Relaxed structures from a DFT study of Al(dmap)Cl adsorbed on Al-terminated Ni2Al3(10-11)

They can include metastable forms and reference structures, such as a clean host or a free molecule. Learned potentials proposed many of the starting structures, and made any amorphous part.

A slab (Al61C5ClH12NNi30O), relaxed in rev-vdW-DF2 with the first 50 atoms held:
111
Lattice="11.7163 0 0 -5.5533 10.3166 0 0 0 27.5" pbc="T T F"
Al 5.361 1.13 6
Al 1.908 3.193 6
Al -1.546 5.256 6
Al 6.716 7.32 6
Al 3.262 9.383 6
Al 2.685 0.572 6.107
Al 8.154 1.882 6.054
Al -0.769 2.635 6.107
Al 4.7 3.946 6.054
Al 7.493 4.698 6.107
Al 1.246 6.009 6.054
Al 4.039 6.762 6.107
Al -2.208 8.072 6.054
Al 0.585 8.825 6.107
Al 6.055 10.136 6.054
Ni 9.837 0.777 7.418
Ni 6.383 2.841 7.418
Ni 2.929 4.904 7.418
Ni -0.524 6.967 7.418
Ni -3.978 9.031 7.418
Ni 7.162 0.221 7.528
Ni 3.708 2.284 7.528
Ni 0.254 4.348 7.528
Ni -3.2 6.411 7.528
Ni 5.063 8.474 7.528
Al 2.598 0.427 8.839
Al -0.856 2.49 8.839
Al 7.407 4.553 8.839
Al 3.953 6.617 8.839
Al 0.499 8.68 8.839
Al 5.391 1.179 8.892
Al 8.184 1.932 8.946
Al 1.937 3.243 8.892
Al 4.73 3.995 8.946
Al -1.517 5.306 8.892
Al 1.276 6.059 8.946
Al 6.746 7.369 8.892
Al -2.178 8.122 8.946
Al 3.292 9.433 8.892
Al 6.085 10.185 8.946
Ni 7.074 0.074 10.257
Ni 3.62 2.138 10.257
Ni 0.166 4.201 10.257
Ni -3.287 6.264 10.257
Ni 4.975 8.328 10.257
Ni 0.945 1.582 10.366
Ni 9.207 3.645 10.366
Ni 5.753 5.708 10.366
Ni 2.299 7.771 10.366
Ni -1.155 9.835 10.366
Al 4.642 3.864 11.628
Al 1.189 5.935 11.612
Al -2.24 7.989 11.6
Al 6.012 10.044 11.632
Al 2.617 0.441 11.714
Al 8.101 1.801 11.669
Al -0.847 2.503 11.713
Al 7.415 4.574 11.72
Al 3.955 6.642 11.713
Al 0.53 8.732 11.745
Al 5.404 1.23 11.761
Al 1.954 3.276 11.773
Al -1.498 5.33 11.823
Al 6.769 7.4 11.774
Al 3.332 9.476 11.751
Ni 0.834 1.371 13.175
Ni 2.985 4.967 13.24
Ni 5.615 5.51 13.174
Ni -0.473 7.045 13.161
Ni 2.158 7.586 13.221
Ni -3.951 9.111 13.242
Ni -1.255 9.619 13.221
Ni 9.879 0.863 13.268
Ni 6.433 2.915 13.263
Ni 9.107 3.49 13.264
Al 1.056 5.67 14.336
Al -2.418 7.723 14.297
Al 5.418 1.041 14.445
Al 4.518 3.623 14.4
Al 3.166 9.389 14.423
Al 5.865 9.839 14.412
Al 2.739 0.62 14.462
Al 8.021 1.663 14.479
Al -0.695 2.688 14.47
Al 1.894 3.146 14.481
Al 7.476 4.776 14.489
Al 4.041 6.819 14.466
Al 6.661 7.291 14.479
Al -1.578 5.246 14.693
Al 0.504 8.694 14.669
O 0.122 8.137 16.466
Al -0.539 6.387 16.729
H -2.543 8.716 17.021
H 1.868 10.142 17.208
H -0.583 9.885 17.311
H -3.504 7.255 17.374
C 0.055 9.031 17.613
C -2.806 7.987 17.803
Cl 1.061 5.465 17.937
C 1.432 9.531 18.01
H 2.099 8.68 18.214
N -1.591 7.289 18.287
H -3.291 8.523 18.638
C -0.588 8.267 18.781
H -2.675 5.599 18.93
H 1.358 10.155 18.916
C -1.971 6.33 19.35
H 0.185 7.693 19.312
H -1.056 8.975 19.489
H -1.075 5.806 19.703
H -2.455 6.861 20.187

A slab (Al61C5ClH12NNi30O), relaxed in rev-vdW-DF2 with the first 50 atoms held:
111
Lattice="11.7163 0 0 -5.5533 10.3166 0 0 0 27.5" pbc="T T F"
Al 5.361 1.13 6
Al 1.908 3.193 6
Al -1.546 5.256 6
Al 6.716 7.32 6
Al 3.262 9.383 6
Al 2.685 0.572 6.107
Al 8.154 1.882 6.054
Al -0.769 2.635 6.107
Al 4.7 3.946 6.054
Al 7.493 4.698 6.107
Al 1.246 6.009 6.054
Al 4.039 6.762 6.107
Al -2.208 8.072 6.054
Al 0.585 8.825 6.107
Al 6.055 10.136 6.054
Ni 9.837 0.777 7.418
Ni 6.383 2.841 7.418
Ni 2.929 4.904 7.418
Ni -0.524 6.967 7.418
Ni -3.978 9.031 7.418
Ni 7.162 0.221 7.528
Ni 3.708 2.284 7.528
Ni 0.254 4.348 7.528
Ni -3.2 6.411 7.528
Ni 5.063 8.474 7.528
Al 2.598 0.427 8.839
Al -0.856 2.49 8.839
Al 7.407 4.553 8.839
Al 3.953 6.617 8.839
Al 0.499 8.68 8.839
Al 5.391 1.179 8.892
Al 8.184 1.932 8.946
Al 1.937 3.243 8.892
Al 4.73 3.995 8.946
Al -1.517 5.306 8.892
Al 1.276 6.059 8.946
Al 6.746 7.369 8.892
Al -2.178 8.122 8.946
Al 3.292 9.433 8.892
Al 6.085 10.185 8.946
Ni 7.074 0.074 10.257
Ni 3.62 2.138 10.257
Ni 0.166 4.201 10.257
Ni -3.287 6.264 10.257
Ni 4.975 8.328 10.257
Ni 0.945 1.582 10.366
Ni 9.207 3.645 10.366
Ni 5.753 5.708 10.366
Ni 2.299 7.771 10.366
Ni -1.155 9.835 10.366
Al 8.102 1.797 11.645
Al 4.645 3.869 11.634
Al 1.193 5.937 11.632
Al 6.022 10.054 11.638
Al 2.612 0.438 11.712
Al 5.403 1.232 11.748
Al -0.843 2.513 11.705
Al 7.429 4.593 11.731
Al -1.481 5.348 11.745
Al 3.969 6.646 11.719
Al 6.77 7.422 11.745
Al -2.263 7.975 11.684
Al 1.957 3.283 11.779
Al 0.523 8.725 11.761
Al 3.338 9.475 11.754
Ni 0.831 1.409 13.197
Ni 6.43 2.917 13.25
Ni 9.082 3.451 13.196
Ni 5.638 5.51 13.191
Ni 2.201 7.588 13.197
Ni -1.255 9.638 13.213
Ni 9.912 0.867 13.251
Ni 2.972 4.991 13.269
Ni -0.523 7.066 13.26
Ni -3.897 9.096 13.291
Al 2.739 0.671 14.441
Al 5.389 1.079 14.431
Al 7.996 1.585 14.423
Al 4.519 3.634 14.398
Al -1.653 5.291 14.406
Al 1.037 5.73 14.371
Al 6.774 7.25 14.408
Al 3.269 9.371 14.447
Al 5.903 9.831 14.394
Al -0.734 2.745 14.456
Al 1.881 3.187 14.494
Al 7.484 4.695 14.521
Al 4.1 6.835 14.474
Al 0.651 8.78 14.616
Al -2.304 7.946 14.683
O -2.064 8.267 16.57
Al -0.354 8.927 16.922
H -0.651 5.927 17.089
H 6.955 8.085 17.125
H -2.867 6.509 17.301
H 1.026 6.169 17.637
C -2.724 7.551 17.646
C -0.026 6.181 17.956
C -4.069 8.174 17.976
Cl 4.981 0.422 18.134
H -3.944 9.241 18.219
N -0.368 7.531 18.465
H -0.178 5.425 18.746
H 7.19 7.66 18.837
C -1.799 7.595 18.871
H 1.558 7.857 19.263
H -1.936 8.551 19.4
H -2.039 6.768 19.563
C 0.515 7.862 19.607
H 0.267 8.861 19.981
H 0.396 7.114 20.41

A slab (Al61C5ClH12NNi30O), relaxed in rev-vdW-DF2 with the first 50 atoms held:
111
Lattice="11.7163 0 0 -5.5533 10.3166 0 0 0 27.5" pbc="T T F"
Al 5.361 1.13 6
Al 1.908 3.193 6
Al -1.546 5.256 6
Al 6.716 7.32 6
Al 3.262 9.383 6
Al 2.685 0.572 6.107
Al 8.154 1.882 6.054
Al -0.769 2.635 6.107
Al 4.7 3.946 6.054
Al 7.493 4.698 6.107
Al 1.246 6.009 6.054
Al 4.039 6.762 6.107
Al -2.208 8.072 6.054
Al 0.585 8.825 6.107
Al 6.055 10.136 6.054
Ni 9.837 0.777 7.418
Ni 6.383 2.841 7.418
Ni 2.929 4.904 7.418
Ni -0.524 6.967 7.418
Ni -3.978 9.031 7.418
Ni 7.162 0.221 7.528
Ni 3.708 2.284 7.528
Ni 0.254 4.348 7.528
Ni -3.2 6.411 7.528
Ni 5.063 8.474 7.528
Al 2.598 0.427 8.839
Al -0.856 2.49 8.839
Al 7.407 4.553 8.839
Al 3.953 6.617 8.839
Al 0.499 8.68 8.839
Al 5.391 1.179 8.892
Al 8.184 1.932 8.946
Al 1.937 3.243 8.892
Al 4.73 3.995 8.946
Al -1.517 5.306 8.892
Al 1.276 6.059 8.946
Al 6.746 7.369 8.892
Al -2.178 8.122 8.946
Al 3.292 9.433 8.892
Al 6.085 10.185 8.946
Ni 7.074 0.074 10.257
Ni 3.62 2.138 10.257
Ni 0.166 4.201 10.257
Ni -3.287 6.264 10.257
Ni 4.975 8.328 10.257
Ni 0.945 1.582 10.366
Ni 9.207 3.645 10.366
Ni 5.753 5.708 10.366
Ni 2.299 7.771 10.366
Ni -1.155 9.835 10.366
Al 4.663 3.85 11.64
Al 1.196 5.93 11.619
Al -2.257 7.989 11.631
Al 5.994 10.059 11.633
Al 2.612 0.438 11.707
Al 8.092 1.778 11.663
Al -0.84 2.498 11.694
Al 7.401 4.565 11.696
Al -1.497 5.34 11.744
Al 3.956 6.636 11.707
Al 0.522 8.718 11.742
Al 5.403 1.213 11.822
Al 1.963 3.283 11.765
Al 6.768 7.411 11.766
Al 3.321 9.458 11.808
Ni 9.11 3.488 13.124
Ni 9.873 0.884 13.247
Ni 0.861 1.39 13.184
Ni 5.623 5.55 13.185
Ni -0.513 6.998 13.209
Ni 2.154 7.587 13.217
Ni -1.239 9.628 13.225
Ni 6.459 2.904 13.269
Ni 3.003 4.969 13.255
Ni -3.957 9.121 13.257
Al 1.057 5.65 14.338
Al -0.7 2.711 14.433
Al 4.584 3.671 14.419
Al 7.511 4.78 14.436
Al -1.59 5.218 14.445
Al -2.416 7.769 14.381
Al 5.845 9.879 14.402
Al 2.747 0.601 14.467
Al 1.953 3.135 14.468
Al 4.04 6.861 14.469
Al 6.661 7.323 14.472
Al 5.406 1.094 14.611
Al 8.139 1.833 14.566
Al 0.46 8.602 14.605
Al 3.159 9.439 14.55
Al 6.992 0.065 16.444
O 0.444 8.709 16.491
Cl 8.335 2.217 16.876
H -0.271 6.051 16.912
H 1.852 7.339 17.18
C 0.89 7.791 17.503
C -0.132 6.705 17.785
H 3.59 8.692 17.801
H -1.107 7.151 18.038
H 9.518 0.063 18.219
N 1.923 9.858 18.435
C 3.369 9.505 18.506
H 0.204 6.074 18.623
C 1.089 8.66 18.738
H 0.096 9.02 19.052
H 6.145 0.929 19.327
H 7.853 1.442 19.292
C 7.183 0.591 19.444
H 3.623 9.194 19.534
H 1.539 8.093 19.571
H 7.328 0.182 20.459

A slab (Al61C5ClH12NNi30O), relaxed in rev-vdW-DF2 with the first 50 atoms held:
111
Lattice="11.7163 0 0 -5.5533 10.3166 0 0 0 27.5" pbc="T T F"
Al 5.361 1.13 6
Al 1.908 3.193 6
Al -1.546 5.256 6
Al 6.716 7.32 6
Al 3.262 9.383 6
Al 2.685 0.572 6.107
Al 8.154 1.882 6.054
Al -0.769 2.635 6.107
Al 4.7 3.946 6.054
Al 7.493 4.698 6.107
Al 1.246 6.009 6.054
Al 4.039 6.762 6.107
Al -2.208 8.072 6.054
Al 0.585 8.825 6.107
Al 6.055 10.136 6.054
Ni 9.837 0.777 7.418
Ni 6.383 2.841 7.418
Ni 2.929 4.904 7.418
Ni -0.524 6.967 7.418
Ni -3.978 9.031 7.418
Ni 7.162 0.221 7.528
Ni 3.708 2.284 7.528
Ni 0.254 4.348 7.528
Ni -3.2 6.411 7.528
Ni 5.063 8.474 7.528
Al 2.598 0.427 8.839
Al -0.856 2.49 8.839
Al 7.407 4.553 8.839
Al 3.953 6.617 8.839
Al 0.499 8.68 8.839
Al 5.391 1.179 8.892
Al 8.184 1.932 8.946
Al 1.937 3.243 8.892
Al 4.73 3.995 8.946
Al -1.517 5.306 8.892
Al 1.276 6.059 8.946
Al 6.746 7.369 8.892
Al -2.178 8.122 8.946
Al 3.292 9.433 8.892
Al 6.085 10.185 8.946
Ni 7.074 0.074 10.257
Ni 3.62 2.138 10.257
Ni 0.166 4.201 10.257
Ni -3.287 6.264 10.257
Ni 4.975 8.328 10.257
Ni 0.945 1.582 10.366
Ni 9.207 3.645 10.366
Ni 5.753 5.708 10.366
Ni 2.299 7.771 10.366
Ni -1.155 9.835 10.366
Al 8.103 1.799 11.642
Al 4.642 3.875 11.642
Al -2.245 7.985 11.647
Al 6.017 10.049 11.634
Al 2.618 0.455 11.721
Al -0.834 2.526 11.723
Al 1.97 3.29 11.745
Al 7.422 4.576 11.705
Al 1.185 5.917 11.687
Al 3.959 6.643 11.722
Al 3.334 9.474 11.738
Al 5.408 1.238 11.753
Al -1.495 5.356 11.75
Al 6.772 7.408 11.774
Al 0.522 8.715 11.757
Ni 9.891 0.863 13.248
Ni 0.828 1.389 13.184
Ni 9.09 3.445 13.196
Ni 5.655 5.53 13.18
Ni 2.18 7.591 13.206
Ni -1.265 9.662 13.19
Ni 6.426 2.947 13.252
Ni 2.946 5.005 13.303
Ni -0.441 7.019 13.282
Ni -3.916 9.101 13.275
Al 5.319 1.151 14.445
Al 7.96 1.584 14.412
Al 1.846 3.193 14.408
Al 4.526 3.701 14.415
Al -1.5 5.2 14.417
Al -2.336 7.79 14.431
Al 3.246 9.369 14.405
Al 5.887 9.848 14.403
Al 2.71 0.637 14.481
Al -0.75 2.663 14.5
Al 7.559 4.777 14.457
Al 4.099 6.835 14.461
Al 6.726 7.291 14.486
Al 0.584 8.918 14.588
Al 1.17 5.847 14.679
O 1.117 6.2 16.574
Al 0.305 7.859 16.845
H 1.887 3.576 17.14
H 3.303 7.991 17.197
H 3.009 5.77 17.297
C 1.956 5.689 17.638
H 2.771 9.601 17.727
Cl -1.59 7.529 17.904
C 1.635 4.245 17.976
C 2.901 8.559 18.048
H 0.562 4.135 18.195
N 1.589 8.009 18.47
H 2.22 3.923 18.852
C 1.717 6.58 18.863
H 3.618 8.513 18.887
H 0.764 6.291 19.334
H 0.929 9.853 19.256
H 2.531 6.454 19.599
C 1.063 8.817 19.595
H 0.092 8.418 19.91
H 1.773 8.801 20.439

A slab (Al61C5ClH12NNi30O), relaxed in rev-vdW-DF2 with the first 50 atoms held:
111
Lattice="11.7163 0 0 -5.5533 10.3166 0 0 0 27.5" pbc="T T F"
Al 5.361 1.13 6
Al 1.908 3.193 6
Al -1.546 5.256 6
Al 6.716 7.32 6
Al 3.262 9.383 6
Al 2.685 0.572 6.107
Al 8.154 1.882 6.054
Al -0.769 2.635 6.107
Al 4.7 3.946 6.054
Al 7.493 4.698 6.107
Al 1.246 6.009 6.054
Al 4.039 6.762 6.107
Al -2.208 8.072 6.054
Al 0.585 8.825 6.107
Al 6.055 10.136 6.054
Ni 9.837 0.777 7.418
Ni 6.383 2.841 7.418
Ni 2.929 4.904 7.418
Ni -0.524 6.967 7.418
Ni -3.978 9.031 7.418
Ni 7.162 0.221 7.528
Ni 3.708 2.284 7.528
Ni 0.254 4.348 7.528
Ni -3.2 6.411 7.528
Ni 5.063 8.474 7.528
Al 2.598 0.427 8.839
Al -0.856 2.49 8.839
Al 7.407 4.553 8.839
Al 3.953 6.617 8.839
Al 0.499 8.68 8.839
Al 5.391 1.179 8.892
Al 8.184 1.932 8.946
Al 1.937 3.243 8.892
Al 4.73 3.995 8.946
Al -1.517 5.306 8.892
Al 1.276 6.059 8.946
Al 6.746 7.369 8.892
Al -2.178 8.122 8.946
Al 3.292 9.433 8.892
Al 6.085 10.185 8.946
Ni 7.074 0.074 10.257
Ni 3.62 2.138 10.257
Ni 0.166 4.201 10.257
Ni -3.287 6.264 10.257
Ni 4.975 8.328 10.257
Ni 0.945 1.582 10.366
Ni 9.207 3.645 10.366
Ni 5.753 5.708 10.366
Ni 2.299 7.771 10.366
Ni -1.155 9.835 10.366
Al 8.117 1.795 11.634
Al 4.649 3.862 11.642
Al 1.188 5.939 11.642
Al 6.018 10.048 11.647
Al 5.434 1.221 11.738
Al -0.836 2.518 11.72
Al 7.428 4.589 11.723
Al -1.483 5.354 11.744
Al 3.968 6.639 11.705
Al -2.269 7.98 11.687
Al 0.505 8.705 11.721
Al 2.621 0.462 11.757
Al 1.955 3.301 11.753
Al 6.767 7.419 11.751
Al 3.318 9.471 11.774
Ni 0.834 1.409 13.19
Ni 6.437 2.926 13.248
Ni 9.091 3.452 13.184
Ni 5.637 5.508 13.196
Ni 2.202 7.593 13.181
Ni -1.273 9.654 13.205
Ni 9.9 0.848 13.275
Ni 2.972 5.011 13.252
Ni -0.508 7.068 13.303
Ni -3.894 9.082 13.282
Al 5.344 1.117 14.405
Al 7.986 1.593 14.403
Al 1.866 3.213 14.445
Al 4.508 3.649 14.413
Al -1.609 5.257 14.406
Al 1.072 5.763 14.414
Al 6.765 7.263 14.418
Al 5.926 9.852 14.43
Al -0.743 2.701 14.48
Al 7.512 4.725 14.501
Al 4.106 6.842 14.456
Al 0.646 8.9 14.46
Al 3.273 9.354 14.487
Al 2.683 0.663 14.59
Al -2.282 7.911 14.68
O -2.326 8.263 16.575
Al -3.139 9.921 16.849
H -1.535 5.644 17.131
H -0.14 10.07 17.193
H -0.426 7.845 17.286
C -1.476 7.757 17.633
H 4.872 1.358 17.731
Cl -5.032 9.586 17.908
C 5.01 0.315 18.048
C -1.786 6.31 17.97
H -2.856 6.192 18.196
N -1.851 10.073 18.471
H -1.193 5.989 18.841
H 5.729 0.271 18.885
C -1.715 8.643 18.86
H 3.034 1.595 19.264
H -2.664 8.35 19.334
C 3.174 0.558 19.599
H -0.897 8.52 19.593
H 2.206 0.153 19.915
H 3.886 0.544 20.442
